Calculated properties

| crystal | space group | case | theory | remark | result |
|---|---|---|---|---|---|
| Ba2LaNbO6 | C2/m | - | DFT-r2SCAN | - | lowest optical phonon at the zone centre (negative if imaginary) 64.26 cm⁻¹ |
| AlN5Sc2Y2 | Immm, orthorhombic | - | DFT-PBEsol | - | elastic Debye temperature 717.0 K |
| La4Cu4O4SSe3 | P4mm | - | DFT-PBEsol | - | lowest optical phonon at the zone centre (negative if imaginary) 67.83 cm⁻¹; mean lattice thermal conductivity at 300 K 2.372 W/(m K); lattice thermal conductivity across the c axis at 300 K 3.043 W/(m K); lattice thermal conductivity along the c axis at 300 K 1.031 W/(m K); mean lattice thermal conductivity at 300 K with a single isotope of each element 2.379 W/(m K) |
| Ca2Ni2Zn | Immm, orthorhombic | - | PBEsol+DMFT | - | largest lasting moment of a d shell in the paramagnet 0.046 μB; largest instantaneous moment of a d shell 0.882 μB; mass enhancement of the quasiparticles 1.166 |
| AlNSr | P4/nmm, tetragonal | - | DFT-PBEsol | - | formation energy -0.71 eV per atom |
| C5Si3Ta2 | P3m1, trigonal | -1.5% uniaxial strain along [0001] | MS-B86bl | - | density of states within about 0.2 eV of the Fermi level 0.282 states/eV per atom; energy relative to the unstrained cell 2.976 meV/atom; uniaxial stress, positive in tension -5.357 GPa |
| CdCu2Zn4 | I4/mmm, tetragonal | - | DFT-r2SCAN | - | volume 14.5 Å³ per atom |
| Rb2K3AgO2Te | Pmm2 | - | AM05 | doubtful | hole mass (harmonic mean over directions) 1.990 m_e |
| Cd2Na2SnTe4 | C2/m, monoclinic | - | DFT-r2SCAN | without LO-TO splitting | highest zone-center phonon frequency 165 cm⁻¹ |
| orthorhombic lanthanum yttriate | - | +2.4% biaxial strain in the (001) plane, other dimensions held | GW (G0W0 from PBEsol) | - | calculated band gap 7.02 eV |
| AsCd2I | I-42d, tetragonal | at 3 GPa | DFT-r2SCAN | - | lowest optical phonon at the zone centre (negative if imaginary) 16.94 cm⁻¹ |
| Cu2ZnGeS3Te | Cm | +1.5% shear strain between [001] and [010] | DFT-r2SCAN | without LO-TO splitting | highest zone-center phonon frequency 351 cm⁻¹ |